DFT results

Crystal  Symmetry  Case  Functional  vF (Fermi-surface average) [×10⁵ m/s]
CaPtGe  Pnma, orthorhombic  DFT-r2SCAN optimised structure, b0 < a0 < c0  LAK  6.08
ThCr2Si2-type ScCo₂Si₂  -  after r2SCAN structural relaxation  HSE06  7.43
ZrNiSi  Pnma  r2SCAN structure, axes b < a < c  HSE06  3.88
Ni₃Sn₄  C2/m, monoclinic  crystal structure from r²SCAN, cell edges b, c, a in order of increasing length  r2SCAN + spin-orbit coupling  6.79
La₅Cu₄P₄O₄Cl₂  I4/mmm, tetragonal  after r2SCAN structural relaxation  HSE06  5.86
La₂Ir₃Ge₅  Ibam, orthorhombic  crystal structure from r2SCAN, cell edges c, a, b in order of increasing length  LAK  4.05
AuAl  P2₁/m, monoclinic  DFT-r2SCAN optimised structure, b0 < a0 < c0  r2SCAN + spin-orbit coupling  11.3
Zr₃Au₂Al  Fd3̄m, cubic  after r2SCAN structural relaxation  LAK  2.10
LaMg2Cu9  P63/mmc  r2SCAN structure  r2SCAN + spin-orbit coupling  4.70
CsCl-type YTl  -  after r2SCAN structural relaxation  HSE06  8.03
LaRhAs  I41md  r2SCAN structure  PBEsol  3.87
MoCo₂B₄  Immm, orthorhombic  r²SCAN geometry, a < b < c setting  HSE06  5.97
Pt₂Ga  Pmma, orthorhombic  crystal structure from r²SCAN, cell edges b, c, a in order of increasing length  HSE06  4.72
gamma''-NbNi₃  -  after r2SCAN structural relaxation  r²SCAN  4.91
HfCd  P4/nmm  r2SCAN structure  r²SCAN  6.76
SrMg₂Pd  Cmcm, orthorhombic  geometry optimized at the r²SCAN level, axis convention a < c < b  HSE06  7.41